DFT results

Calculations on CaAgAl$_4$Ge$_2$ in R$\bar{3}$m, #166 with DFT-r2SCAN yield a density of states within about 0.2 eV of the Fermi level of 0.162 states/eV per atom.

Calculations on V$_7$Rh in I4/mmm, #139 (biaxial ε$_∥$ = -3%, (001) plane) with DFT (LDA) (remark: doubtful: the average over energy may be far from the value at the Fermi level itself, and can even change the other way) yield a density of states within about 0.2 eV of the Fermi level of 0.840 states/eV per atom.

Calculations on Pb4S3 in R-3m with r²SCAN+SOC yield a density of states within about 0.2 eV of the Fermi level of 0.382 states/eV per atom.

With rev-vdW-DF2, we obtain for VPt2Te6 in P-3m1 a density of states within about 0.2 eV of the Fermi level of 0.517 states/eV per atom, a spin polarisation near the Fermi level of 65.22 % and a largest spin moment on one atom of 1.790 μB.

With DFT-r2SCAN, we obtain for Ir$_2$SnPb$_7$ in Cm, #8 (biaxial ε$_∥$ = +1%, (001) plane) a density of states within about 0.2 eV of the Fermi level of 0.421 states/eV per atom, an energy relative to the unstrained cell of 2.298 meV/atom and a mean in-plane stress, positive in tension of 1.295 GPa.

Calculations on Co$_2$BiO$_6$ in P$\bar{3}$1m, #162 with DFT (LDA) yield a density of states within about 0.2 eV of the Fermi level of 0.666 states/eV per atom, a spin polarisation near the Fermi level of -47.55 % and a largest spin moment on one atom of 0.504 μB.

Calculations on Hf3Zr3RhSb2 in P-62m with DFT-HSE06 yield a density of states within about 0.2 eV of the Fermi level of 0.424 states/eV per atom.

With DFT-r2SCAN, we obtain for Ag$_3$GaTe$_4$ in I$\bar{4}$2m, #121 a density of states within about 0.2 eV of the Fermi level of 0.652 states/eV per atom, a shear modulus (Hill average) of 7.52 GPa, a Young's modulus (Hill average) of 21.41 GPa, an elastic constant C11 of 50.73 GPa, an elastic constant C12 of 44.75 GPa and an elastic constant C13 of 43.41 GPa.

Calculations on Yb$_3$InC in Pm$\bar{3}$m, #221 (uniaxial strain ∥ [111]: -1.5%, transverse dimensions constant) with GAM yield a density of states within about 0.2 eV of the Fermi level of 1.464 states/eV per atom, an energy relative to the unstrained cell of 1.546 meV/atom and a uniaxial stress, positive in tension of -0.958 GPa.

Calculations on PdPtSi$_2$ in P4mm, #99 with DFT-PBEsol yield a density of states within about 0.2 eV of the Fermi level of 0.188 states/eV per atom, a mean Fermi velocity of 7.419 10⁵ m/s, a shear modulus (Hill average) of 72.09 GPa, a Young's modulus (Hill average) of 191.8 GPa, an elastic constant C11 of 220.3 GPa and an elastic constant C12 of 174.3 GPa.

Calculations on BaCa$_2$Sn$_4$ in Immm, #71 with WC yield a density of states within about 0.2 eV of the Fermi level of 0.471 states/eV per atom.

With DFT-PBEsol, we obtain for Ti$_3$TaAl$_2$C$_2$ in P3m1, #156 (biaxial ε$_∥$ = +0.75%, (10$\bar{1}$0) plane) a density of states within about 0.2 eV of the Fermi level of 0.369 states/eV per atom, an energy relative to the unstrained cell of 1.649 meV/atom and a mean in-plane stress, positive in tension of 2.634 GPa.